DFT results

With HSE06 hybrid DFT, we obtain for the (010) surface plane of orthorhombic CoTa [#63] (film thickness 12.4 Å) (remark: doubtful: it includes the strain energy of another functional's geometry) a surface energy of 3.00 J/m^2.
With PET-OMAD-S (machine-learned potential), we obtain for the (11-20) surface plane of kotulskite (palladium monotelluride) [#194] (film thickness 6.2 Å) a surface energy of 0.61 J/m^2.
With r2SCAN meta-GGA, we obtain for the (001) surface plane of rock-salt tantalum carbide [#225] (film thickness 11.1 Å) a surface energy of 1.68 J/m^2. In experiments on TaC (phase not stated), the mean surface energy is 1.29 J/m² (1373 K).
Calculations on the (11-20) surface of Mg2LaAu4Zn [R-3m] (11.3 Å film) with r2SCAN meta-GGA yield a surface energy of 0.95 J/m^2.